supported Re_6 cluster on bare AlN(10-10), unreacted with the surface by r2SCAN+rVV10 (remark: this method missed its lab check; a larger cell may hold a lower, longer shape; the flat form isn't level) -> E(heaped or upright) − E(flat-lying) 0.93 eV
Zn_5 cluster on 1L-MoS2, unreacted with the surface by r2SCAN+rVV10 (remark: this method missed its lab check; a larger cell may hold a lower, longer shape) -> E(heaped or upright) − E(flat-lying) 0.12 eV
Rh_5/β-Si3N4(10-10), NH2 density 4.5 nm⁻², NH density 4.5 nm⁻², unreacted with the surface by PBEsol (remark: the same calculation in r2SCAN+rVV10 missed its lab check; may include a change of the surface itself; an atom lies within the surface) -> E(heaped or upright) − E(flat-lying) -1.71 eV
a 2-atom Sn cluster on TiN(111), with a full layer of O in the places of the next N, unreacted with the surface by PBEsol (remark: the same calculation in r2SCAN+rVV10 missed its lab check; the heaped form may be barely stable, or a saddle; an idealized termination) -> E(heaped or upright) − E(flat-lying) 1.55 eV